Calculations on a (100)-oriented Pd$_{3}$Sn surface (space group I4/mmm, No. 139) (slab thickness = 4.1 Å) with HSE06 yield a DOS within ~0.2 eV of E$_{F}$ of 0.335 states/eV per atom.
Calculations on the (0001) surface of Pt3Te8 (space group R-3) (10.8 Å film) with LDA yield a DOS within ~0.2 eV of E$_{F}$ of 0.438 states/eV per atom.
Calculations on the (10-10) surface of BaAu5 (space group P6/mmm) (12.0 Å film) with rev-vdW-DF2 (remark: doubtful) yield a DOS within ~0.2 eV of E$_{F}$ of 0.393 states/eV per atom.
Calculations on a thin film exposing the (100) face of RhAs (rhodium monoarsenide) (~11 Å thick, outermost As replaced by P) with SOGGA yield a DOS within ~0.2 eV of E$_{F}$ of 0.538 states/eV per atom.